Ca3CrN3 (space group Cmcm); DFT (LDA); magnetic moment 0.11 μB per atom
Ag₂Co₆CuIrAl₆ (space group I4mm); DFT (LDA); magnetic moment 0.43 μB per atom
CrPd₂Au₆ (100) (space group C2/m), t_film = 11.5 Å; DFT (LDA) (remark: not the ground state); magnetic moment 0.46 μB per atom
FeMo₃B₄ (space group Pm); DFT-PBEsol; magnetic moment 0.20 μB per atom
perovskite GdCrO₃; DFT-PBEsol (remark: not the ground state); magnetic moment 2.00 μB per atom
Ta₅Fe (space group P4/mmm); DFT (r2SCAN); magnetic moment 0.09 μB per atom
K₂AgVSe₄ (100) (space group Fddd), t_film = 7.3 Å; hybrid DFT (HSE06); magnetic moment 0.10 μB per atom
YbMn2Ge2 (space group I4/mmm), (100) surface, 3.9 Å film; hybrid DFT (HSE06); magnetic moment 1.59 μB per atom